Simulation summary

crystal; space group; system; experiment; method; remark; result
AgCr3O8; C2/m; T = 300 K; -; r2SCAN+U; -; "lattice thermal conductivity (a) 2.7 W/(m K); lattice thermal conductivity (b) 3.8 W/(m K); lattice thermal conductivity (c) 1.5 W/(m K)"
BiMgO2F; P4mm; T = 600 K; -; r2SCAN+rVV10; -; "lattice thermal conductivity 3.5 W/(m K); isotopically pure lattice thermal conductivity 3.5 W/(m K); lattice thermal conductivity in 100 nm grains 2.5 W/(m K); lattice thermal diffusivity 1.2 mm²/s; isochoric heat capacity 2.81 MJ/(m³ K); heat capacity weighted anharmonic linewidth percent of frequency 7.7"
B1 AlN; -; T = 300 K; AlN (P63mc): thermal conductivity = 170 W/(m K) (packaging material); r2SCAN meta-GGA; -; "lattice thermal conductivity 75 W/(m K); isotopically pure lattice thermal conductivity 75 W/(m K); lattice thermal conductivity in 100 nm grains 39 W/(m K); lattice thermal diffusivity 24 mm²/s; isochoric heat capacity 3.19 MJ/(m³ K); heat capacity weighted anharmonic linewidth percent of frequency 0.81"
Tl2PbZrS4; C2/c; at 300 K; -; r2SCAN+rVV10; -; "lattice thermal conductivity 0.93 W/(m K); isotopically pure lattice thermal conductivity 0.93 W/(m K); lattice thermal conductivity in 100 nm grains 0.75 W/(m K); lattice thermal diffusivity 0.60 mm²/s; isochoric heat capacity 1.55 MJ/(m³ K); heat capacity weighted anharmonic linewidth percent of frequency 5.3"
CuPdP2O7; C2/c; T = 300 K; -; r2SCAN meta-GGA; -; "lattice thermal conductivity 5.1 W/(m K); isotopically pure lattice thermal conductivity 5.1 W/(m K); lattice thermal conductivity in 100 nm grains 3.5 W/(m K); lattice thermal diffusivity 2.3 mm²/s; isochoric heat capacity 2.22 MJ/(m³ K); heat capacity weighted anharmonic linewidth percent of frequency 1.6"
Ba7Nb(BO3)6; R-3; T = 300 K; -; r2SCAN meta-GGA; -; "lattice thermal conductivity 1.0 W/(m K); isotopically pure lattice thermal conductivity 1.0 W/(m K); lattice thermal conductivity in 100 nm grains 0.94 W/(m K); lattice thermal diffusivity 0.54 mm²/s; isochoric heat capacity 1.95 MJ/(m³ K); heat capacity weighted anharmonic linewidth percent of frequency 4.0"
AuAsSe; Cm; at 600 K; -; r2SCAN+rVV10; "metallic, and in good metals electrons carry most of the heat; the lattice part leaves out scattering by electrons, so may be too high"; "lattice thermal conductivity 4.6 W/(m K); isotopically pure lattice thermal conductivity 4.6 W/(m K); lattice thermal conductivity in 100 nm grains 3.4 W/(m K); lattice thermal diffusivity 2.5 mm²/s; isochoric heat capacity 1.83 MJ/(m³ K); heat capacity weighted anharmonic linewidth percent of frequency 2.0"
LiInSi2O6; C2/c; at 600 K; -; r2SCAN meta-GGA; -; "lattice thermal conductivity (a) 3.1 W/(m K); lattice thermal conductivity (b) 3.3 W/(m K); lattice thermal conductivity (c) 5.8 W/(m K)"